Computed values

formula & symmetry & functional & enthalpy of formation [eV per atom] \\
\hline
tetragonal As1 Ca1 Ge1 Ru2 & I4mm & r2SCAN & -0.7 \\